{"compound": "open-framework Si (Si24)", "method": "r2SCAN meta-GGA", "phonon free energy at 50 K [meV per atom]": 62, "phonon free energy at 100 K [meV per atom]": 61, "phonon free energy at 200 K [meV per atom]": 52, "phonon free energy at 298 K [meV per atom]": 37, "phonon free energy at 600 K [meV per atom]": -49, "phonon free energy at 1000 K [meV per atom]": -219}
{"compound": "Hg3BeSe4", "space_group": "I-42m", "method": "r2SCAN+rVV10", "phonon free energy at 50 K [meV per atom]": 26, "phonon free energy at 100 K [meV per atom]": 18, "phonon free energy at 200 K [meV per atom]": -12, "phonon free energy at 298 K [meV per atom]": -51, "phonon free energy at 600 K [meV per atom]": -216, "phonon free energy at 1000 K [meV per atom]": -494}
{"compound": "Ba2Pd(AsO4)2", "space_group": "C2/m", "method": "r2SCAN meta-GGA", "phonon free energy at 50 K [meV per atom]": 65, "phonon free energy at 100 K [meV per atom]": 62, "phonon free energy at 200 K [meV per atom]": 49, "phonon free energy at 298 K [meV per atom]": 28, "phonon free energy at 600 K [meV per atom]": -72, "phonon free energy at 1000 K [meV per atom]": -259}
{"compound": "CuAl3P2Se2", "space_group": "P-4m2", "method": "r2SCAN meta-GGA", "phonon free energy at 50 K [meV per atom]": 46, "phonon free energy at 100 K [meV per atom]": 43, "phonon free energy at 200 K [meV per atom]": 29, "phonon free energy at 298 K [meV per atom]": 6, "phonon free energy at 600 K [meV per atom]": -106, "phonon free energy at 1000 K [meV per atom]": -311}
{"compound": "Ba2ZrTiO6", "space_group": "Fm-3m", "method": "r2SCAN meta-GGA", "phonon free energy at 50 K [meV per atom]": 55, "phonon free energy at 100 K [meV per atom]": 53, "phonon free energy at 200 K [meV per atom]": 41, "phonon free energy at 298 K [meV per atom]": 22, "phonon free energy at 600 K [meV per atom]": -77, "phonon free energy at 1000 K [meV per atom]": -266}
{"compound": "MgPtAsO6", "space_group": "P-31c", "method": "r2SCAN meta-GGA", "phonon free energy at 50 K [meV per atom]": 76, "phonon free energy at 100 K [meV per atom]": 75, "phonon free energy at 200 K [meV per atom]": 69, "phonon free energy at 298 K [meV per atom]": 56, "phonon free energy at 600 K [meV per atom]": -18, "phonon free energy at 1000 K [meV per atom]": -169}
{"compound": "SrRuN3", "space_group": "P2/m", "method": "r2SCAN meta-GGA", "phonon free energy at 50 K [meV per atom]": 72, "phonon free energy at 100 K [meV per atom]": 70, "phonon free energy at 200 K [meV per atom]": 58, "phonon free energy at 298 K [meV per atom]": 38, "phonon free energy at 600 K [meV per atom]": -57, "phonon free energy at 1000 K [meV per atom]": -238}
{"compound": "Y3Sc2Ga3O12", "space_group": "Ia-3d", "method": "r2SCAN meta-GGA", "phonon free energy at 50 K [meV per atom]": 67, "phonon free energy at 100 K [meV per atom]": 66, "phonon free energy at 200 K [meV per atom]": 58, "phonon free energy at 298 K [meV per atom]": 43, "phonon free energy at 600 K [meV per atom]": -39, "phonon free energy at 1000 K [meV per atom]": -204}
{"compound": "NaBaPdH3", "space_group": "P63/mmc", "method": "r2SCAN meta-GGA", "phonon free energy at 50 K [meV per atom]": 81, "phonon free energy at 100 K [meV per atom]": 77, "phonon free energy at 200 K [meV per atom]": 61, "phonon free energy at 298 K [meV per atom]": 37, "phonon free energy at 600 K [meV per atom]": -71, "phonon free energy at 1000 K [meV per atom]": -266}
{"compound": "Ba5Bi3O", "space_group": "I4/mcm", "method": "r2SCAN+rVV10", "phonon free energy at 50 K [meV per atom]": 16, "phonon free energy at 100 K [meV per atom]": 6, "phonon free energy at 200 K [meV per atom]": -29, "phonon free energy at 298 K [meV per atom]": -75, "phonon free energy at 600 K [meV per atom]": -261, "phonon free energy at 1000 K [meV per atom]": -567}
{"compound": "AgCu2TaSe4", "space_group": "P-42m", "method": "r2SCAN+rVV10", "phonon free energy at 50 K [meV per atom]": 27, "phonon free energy at 100 K [meV per atom]": 21, "phonon free energy at 200 K [meV per atom]": -2, "phonon free energy at 298 K [meV per atom]": -36, "phonon free energy at 600 K [meV per atom]": -185, "phonon free energy at 1000 K [meV per atom]": -441}
{"compound": "BaMoF6", "space_group": "P-1", "method": "r2SCAN+U", "phonon free energy at 50 K [meV per atom]": 48, "phonon free energy at 100 K [meV per atom]": 44, "phonon free energy at 200 K [meV per atom]": 29, "phonon free energy at 298 K [meV per atom]": 5, "phonon free energy at 600 K [meV per atom]": -109, "phonon free energy at 1000 K [meV per atom]": -318}
{"compound": "Rb4(O2)3", "space_group": "P1", "method": "r2SCAN meta-GGA", "phonon free energy at 50 K [meV per atom]": 35, "phonon free energy at 100 K [meV per atom]": 28, "phonon free energy at 200 K [meV per atom]": 3, "phonon free energy at 298 K [meV per atom]": -33, "phonon free energy at 600 K [meV per atom]": -185, "phonon free energy at 1000 K [meV per atom]": -444}
{"compound": "alpha-NbO(PO4)", "method": "r2SCAN meta-GGA", "phonon free energy at 50 K [meV per atom]": 91, "phonon free energy at 100 K [meV per atom]": 90, "phonon free energy at 200 K [meV per atom]": 83, "phonon free energy at 298 K [meV per atom]": 70, "phonon free energy at 600 K [meV per atom]": -1, "phonon free energy at 1000 K [meV per atom]": -148}
{"compound": "Hf3GeO8", "space_group": "I-42m", "method": "r2SCAN meta-GGA", "phonon free energy at 50 K [meV per atom]": 72, "phonon free energy at 100 K [meV per atom]": 70, "phonon free energy at 200 K [meV per atom]": 61, "phonon free energy at 298 K [meV per atom]": 46, "phonon free energy at 600 K [meV per atom]": -37, "phonon free energy at 1000 K [meV per atom]": -202}
{"compound": "WFeB", "space_group": "Pnma", "method": "r2SCAN meta-GGA", "phonon free energy at 50 K [meV per atom]": 59, "phonon free energy at 100 K [meV per atom]": 57, "phonon free energy at 200 K [meV per atom]": 47, "phonon free energy at 298 K [meV per atom]": 29, "phonon free energy at 600 K [meV per atom]": -64, "phonon free energy at 1000 K [meV per atom]": -244}
{"compound": "Ta5Ge3", "space_group": "I4/mcm", "method": "r2SCAN meta-GGA", "phonon free energy at 50 K [meV per atom]": 31, "phonon free energy at 100 K [meV per atom]": 27, "phonon free energy at 200 K [meV per atom]": 9, "phonon free energy at 298 K [meV per atom]": -21, "phonon free energy at 600 K [meV per atom]": -154, "phonon free energy at 1000 K [meV per atom]": -390}
{"compound": "AgNiAuO4", "space_group": "Imma", "method": "r2SCAN+U", "phonon free energy at 50 K [meV per atom]": 56, "phonon free energy at 100 K [meV per atom]": 54, "phonon free energy at 200 K [meV per atom]": 42, "phonon free energy at 298 K [meV per atom]": 22, "phonon free energy at 600 K [meV per atom]": -77, "phonon free energy at 1000 K [meV per atom]": -266}
{"compound": "CaBi2HfO6", "space_group": "R3", "method": "r2SCAN meta-GGA", "phonon free energy at 50 K [meV per atom]": 52, "phonon free energy at 100 K [meV per atom]": 49, "phonon free energy at 200 K [meV per atom]": 36, "phonon free energy at 298 K [meV per atom]": 14, "phonon free energy at 600 K [meV per atom]": -93, "phonon free energy at 1000 K [meV per atom]": -291}
{"compound": "Li2Fe(SO4)2", "space_group": "P21/c", "method": "r2SCAN+U", "phonon free energy at 50 K [meV per atom]": 92, "phonon free energy at 100 K [meV per atom]": 91, "phonon free energy at 200 K [meV per atom]": 83, "phonon free energy at 298 K [meV per atom]": 69, "phonon free energy at 600 K [meV per atom]": -5, "phonon free energy at 1000 K [meV per atom]": -154}
{"compound": "BaVOF4", "space_group": "Fdd2", "method": "r2SCAN+U", "phonon free energy at 50 K [meV per atom]": 53, "phonon free energy at 100 K [meV per atom]": 50, "phonon free energy at 200 K [meV per atom]": 36, "phonon free energy at 298 K [meV per atom]": 13, "phonon free energy at 600 K [meV per atom]": -95, "phonon free energy at 1000 K [meV per atom]": -296}
{"compound": "InGa7As8", "space_group": "F-43m", "method": "r2SCAN meta-GGA", "phonon free energy at 50 K [meV per atom]": 32, "phonon free energy at 100 K [meV per atom]": 28, "phonon free energy at 200 K [meV per atom]": 10, "phonon free energy at 298 K [meV per atom]": -20, "phonon free energy at 600 K [meV per atom]": -152, "phonon free energy at 1000 K [meV per atom]": -388}
{"compound": "suolunite (Ca2Si2O5(OH)2·H2O)", "method": "r2SCAN meta-GGA", "phonon free energy at 50 K [meV per atom]": 139, "phonon free energy at 100 K [meV per atom]": 138, "phonon free energy at 200 K [meV per atom]": 132, "phonon free energy at 298 K [meV per atom]": 120, "phonon free energy at 600 K [meV per atom]": 57, "phonon free energy at 1000 K [meV per atom]": -73}
{"compound": "FeSn2(CN)6", "space_group": "P-3", "method": "r2SCAN+rVV10", "phonon free energy at 50 K [meV per atom]": 103, "phonon free energy at 100 K [meV per atom]": 101, "phonon free energy at 200 K [meV per atom]": 90, "phonon free energy at 298 K [meV per atom]": 73, "phonon free energy at 600 K [meV per atom]": -14, "phonon free energy at 1000 K [meV per atom]": -179}
{"compound": "K3B6O10Br", "space_group": "R3m", "method": "r2SCAN meta-GGA", "phonon free energy at 50 K [meV per atom]": 108, "phonon free energy at 100 K [meV per atom]": 106, "phonon free energy at 200 K [meV per atom]": 97, "phonon free energy at 298 K [meV per atom]": 83, "phonon free energy at 600 K [meV per atom]": 12, "phonon free energy at 1000 K [meV per atom]": -131}
{"compound": "BaPtTe", "space_group": "P63/mmc", "method": "r2SCAN+rVV10", "phonon free energy at 50 K [meV per atom]": 15, "phonon free energy at 100 K [meV per atom]": 7, "phonon free energy at 200 K [meV per atom]": -26, "phonon free energy at 298 K [meV per atom]": -70, "phonon free energy at 600 K [meV per atom]": -250, "phonon free energy at 1000 K [meV per atom]": -549}
{"compound": "TeSe", "space_group": "P1", "method": "r2SCAN+rVV10", "phonon free energy at 50 K [meV per atom]": 18, "phonon free energy at 100 K [meV per atom]": 11, "phonon free energy at 200 K [meV per atom]": -19, "phonon free energy at 298 K [meV per atom]": -61, "phonon free energy at 600 K [meV per atom]": -233, "phonon free energy at 1000 K [meV per atom]": -520}
{"compound": "ScTiSbO6", "space_group": "P-31c", "method": "r2SCAN meta-GGA", "phonon free energy at 50 K [meV per atom]": 73, "phonon free energy at 100 K [meV per atom]": 72, "phonon free energy at 200 K [meV per atom]": 65, "phonon free energy at 298 K [meV per atom]": 51, "phonon free energy at 600 K [meV per atom]": -25, "phonon free energy at 1000 K [meV per atom]": -180}
{"compound": "CdSnSbAs", "space_group": "I212121", "method": "r2SCAN+rVV10", "phonon free energy at 50 K [meV per atom]": 22, "phonon free energy at 100 K [meV per atom]": 15, "phonon free energy at 200 K [meV per atom]": -12, "phonon free energy at 298 K [meV per atom]": -51, "phonon free energy at 600 K [meV per atom]": -213, "phonon free energy at 1000 K [meV per atom]": -488}
{"compound": "HfPd5Si", "space_group": "P4/mmm", "method": "r2SCAN meta-GGA", "phonon free energy at 50 K [meV per atom]": 31, "phonon free energy at 100 K [meV per atom]": 28, "phonon free energy at 200 K [meV per atom]": 9, "phonon free energy at 298 K [meV per atom]": -20, "phonon free energy at 600 K [meV per atom]": -153, "phonon free energy at 1000 K [meV per atom]": -388}
{"compound": "AuSiF6", "space_group": "P-1", "method": "r2SCAN+rVV10", "phonon free energy at 50 K [meV per atom]": 65, "phonon free energy at 100 K [meV per atom]": 62, "phonon free energy at 200 K [meV per atom]": 51, "phonon free energy at 298 K [meV per atom]": 32, "phonon free energy at 600 K [meV per atom]": -63, "phonon free energy at 1000 K [meV per atom]": -244}
{"compound": "InI", "space_group": "Cmcm", "method": "r2SCAN+rVV10", "phonon free energy at 50 K [meV per atom]": 7, "phonon free energy at 100 K [meV per atom]": -7, "phonon free energy at 200 K [meV per atom]": -50, "phonon free energy at 298 K [meV per atom]": -106, "phonon free energy at 600 K [meV per atom]": -322, "phonon free energy at 1000 K [meV per atom]": -669}